Simulation summary

When ordered Mg0.5Hg0.5SnSe2 [P2/m] is calculated with PET-OMat-S (machine-learned potential), the formation energy is -0.5 eV/atom. We ran r²SCAN on Pd3Fe5Cr2 [P2/m] (remark: doubtful) and found that its lattice constant a is 4.598 Å, its lattice constant b is 2.695 Å, its lattice constant c is 10.92 Å, its density is 8.706 g/cm³, its mean distance to the nearest neighbour is 2.595 Å and its β of the conventional cell is 98.06 °. When CdCs2SbH [P21/m] is calculated with GGA-PBEsol, the computed smallest direct gap is 1.480 eV. We ran HSE on KRb5Cu2Br4 [C2/m] and found that its computed smallest direct gap is 2.550 eV, its shear modulus (Hill average) is 5.68 GPa, its Young's modulus (Hill average) is 14.39 GPa, its Poisson's ratio (Hill average) is 0.266, its longitudinal speed of sound in a polycrystal is 2.463 km/s and its transverse speed of sound in a polycrystal is 1.390 km/s. When In3AsS3 [P21/m] is calculated with PET-MAD-S 1.6 (machine-learned potential), the volume is 23 Å³/atom. We ran r²SCAN+D3(BJ) on InSbSSe2 [P3m1] (uniaxially strained by +0.5% along [11-20]) and found that its electron effective mass is 0.18 m_e. We ran r²SCAN on Ba4CuO5 [I4/m] (on the lattice of Ca4CuO5) and found that its magnetic moment is 0.1 μB/atom. We ran AM05+U on HoKSe2 [R-3m] (on the lattice of HoTlSe2) (remark: doubtful: the run may have ended in a false, metastable or unconverged electronic or spin state) and found that its magnetic moment is 1.0 μB/atom. When MnFeNi4Ga2 [P4/mmm] (+2% uniaxial strain along [001]) is calculated with HSE (remark: doubtful: it relaxed to a cell whose proportions differ from the given one's by over 8%), the volume is 12 Å³/atom. When φ-AgIn2 [I4/mcm] (+1.5% uniaxial strain along [001], other dimensions held) is calculated with r²SCAN, the density of states within about 0.2 eV of the Fermi level is 0.378 states/eV per atom. We ran LDA on C18H4F4N4S4 [P-1] (at 1.5 gigapascals) and found that its hole mass (harmonic mean over directions) is 1.647 m_e. When ordered Sn0.2Si0.8 [Imm2] is calculated with GGA-PBEsol, the elastic Debye temperature is 444.1 K. When moganite (SiO2) [C2/c] (+1.5% uniaxial strain along [100]) is calculated with MGGAC, the electron effective mass is 0.51 m_e. In experiments on SiO2 (amorphous), the electron mass is 0.5 m_e (film, tunnelling effective mass, thermally grown thin oxide, Fowler-Nordheim tunnelling). We ran GGA-PBEsol on Al5Ga2Sb7 [R3m] ((0001) biaxial strain, ε = +1%) and found that its hole mass (harmonic mean over directions) is 0.121 m_e, its energy relative to the unstrained cell is 2.011 meV/atom and its mean in-plane stress, positive in tension is 1.119 GPa. When Sn2WMoSe8 [P3m1] (+6.75% shear strain between [0001] and [1-100]) is calculated with rev-vdW-DF2, the mean distance to the nearest neighbour is 2.635 Å, the shortest distance from Se to its first shell of neighbours is 2.590 Å and the longest distance from Se to its first shell of neighbours is 2.814 Å. We ran CHGNet 0.3.0 (machine-learned potential) on an atomically thin sheet of ordered PbS0.5Se0.5 (biaxially strained in plane by -0.8%) and found that its energy relative to the unstrained cell is 0.587 meV/atom and its mean in-plane stress, positive in tension is -0.265 N/m.